{"compound": "YPaIr2Ge4", "space_group": "Immm", "system": "wavelength: 633, thickness: 10", "method": "PBEsol", "minimum ħω_p over polarizations [eV]": 1.80, "spectral reflectance at 633 nm [%]": 53, "−ε_1/ε_2 at 633 nm": 0.00, "L* colour parameter": 76, "color coordinate a*": 1, "yellowness (b*)": 4}
{"compound": "CHf3N3Zr", "space_group": "No. 221", "method": "r2SCAN", "minimum ħω_p over polarizations [eV]": 7.43, "solar absorptance α_s (flat surface) [%]": 20, "−ε_1/ε_2 at 800 nm": 5.17, "spectral reflectance at 800 nm [%]": 92, "luminous transmittance in daylight (10 nm film) [%]": 69, "reflectance difference between polarizations at 800 nm [points]": 0}
{"compound": "ClSZr", "space_group": "No. 59", "system": "wavelength: 633, thickness: 10", "method": "PBEsol", "minimum ħω_p over polarizations [eV]": 0.54, "width of the transparency window above the lowest plasmon [eV]": 0.30, "spectral reflectance at 633 nm [%]": 38, "−ε_1/ε_2 at 633 nm": 0.00, "L* colour parameter": 56, "color coordinate a*": 24}
{"compound": "O2SbY2", "space_group": "No. 164", "method": "r2SCAN+rVV10", "minimum ħω_p over polarizations [eV]": 0.43, "solar absorptance α_s (flat surface) [%]": 56, "−ε_1/ε_2 at 633 nm": 0.00, "spectral reflectance at 633 nm [%]": 49}
{"compound": "CaIn3Pd4", "space_group": "No. 229", "system": "wavelength: 633, thickness: 10", "method": "PBE", "minimum ħω_p over polarizations [eV]": 6.64, "spectral reflectance at 633 nm [%]": 59, "−ε_1/ε_2 at 633 nm": 0.70, "L* colour parameter": 78, "color coordinate a*": 0.00, "yellowness (b*)": 8}
{"compound": "LiAuSb", "space_group": "F-43m", "method": "r2SCAN", "minimum ħω_p over polarizations [eV]": 6.34, "solar absorptance α_s (flat surface) [%]": 35, "luminous transmittance in daylight (10 nm film) [%]": 74}
{"compound": "GaLiZn", "space_group": "No. 44", "system": "wavelength: 300, thickness: 10", "method": "PBEsol", "minimum ħω_p over polarizations [eV]": 4.56, "ratio of the second-largest to the largest principal plasma energy": 0.75, "spectral reflectance at 300 nm [%]": 80, "−ε_1/ε_2 at 300 nm": 2.02, "L* colour parameter": 87, "color coordinate a*": 1}
{"compound": "LuTe3", "space_group": "No. 63", "system": "wavelength: 633, thickness: 10", "method": "r2SCAN", "minimum ħω_p over polarizations [eV]": 0.72, "spectral reflectance at 633 nm [%]": 65, "−ε_1/ε_2 at 633 nm": 1.36, "L* colour parameter": 77, "color coordinate a*": 6, "yellowness (b*)": 29}
{"compound": "CuPdZn2", "space_group": "No. 225", "system": "wavelength: 633, thickness: 10", "method": "PBEsol", "minimum ħω_p over polarizations [eV]": 8.98, "ratio of the second-largest to the largest principal plasma energy": 1, "spectral reflectance at 633 nm [%]": 92, "−ε_1/ε_2 at 633 nm": 6.58, "L* colour parameter": 89, "color coordinate a*": 6}
{"compound": "layered LiTiO2", "space_group": "R-3m", "system": "wavelength: 633, thickness: 10", "method": "PBEsol", "minimum ħω_p over polarizations [eV]": 1.27, "width of the transparency window above the lowest plasmon [eV]": 1.56, "spectral reflectance at 633 nm [%]": 56, "−ε_1/ε_2 at 633 nm": 0.00, "L* colour parameter": 63, "color coordinate a*": 23}
{"compound": "LaIr2Si2", "space_group": "I4/mmm", "system": "wavelength: 633, thickness: 10", "method": "PBEsol", "minimum ħω_p over polarizations [eV]": 3.31, "spectral reflectance at 633 nm [%]": 45, "−ε_1/ε_2 at 633 nm": 0.00, "L* colour parameter": 73, "color coordinate a*": -2, "yellowness (b*)": 2}
{"compound": "InLi2Zn", "space_group": "No. 216", "method": "r2SCAN+rVV10", "minimum ħω_p over polarizations [eV]": 7.14, "solar absorptance α_s (flat surface) [%]": 29, "−ε_1/ε_2 at 555 nm": 0.00, "spectral reflectance at 555 nm [%]": 9, "luminous transmittance in daylight (10 nm film) [%]": 78, "reflectance difference between polarizations at 555 nm [points]": 0}